Calculated properties

Q: What does r2SCAN give for Si-doped Σ5 (310)[001] symmetric tilt grain boundary of bcc Mo (one solute atom per 0.78 nm²) (remark: not checked against measurements)?
A: The surface binding energy of the solute relative to a substitutional site in bulk Mo, negative for binding, for the site inherited from the cleaved boundary is -1.59 eV.